- SiO2 on Si(001) under 1.5% biaxial tension, Si atom (bonded to 1 H at 1.48 Å and 3 Si at 2.35 to 2.36 Å; 1.0 Å into the Si from the interface) in a stack: r2SCAN ΔSCF on HSE06 geometries (remark: atoms' shifts narrowly missed their lab check; one small model of the interface; the frozen core made Si's shifts 12% too large in test molecules) Si 2p core-level shift with respect to the mean binding energy in the silicon interior 0.00 eV
- diamond cubic Si in Fd-3m, interstitial O, charge 0, atom: Si with 1 O at 1.61 Å and 3 Si at 2.33 Å, 1.6 Å from the defect: HSE06 ΔSCF on r2SCAN geometries (remark: such values missed their lab check; one k-point can split like atoms by about 0.3 eV; the frozen core may make Si's shifts 10 to 20% too large; r2SCAN's shift here is over 25% off that measured for like bonds) Si 2p core-level shift (CLS) referenced to the ideal bulk crystal 0.55 eV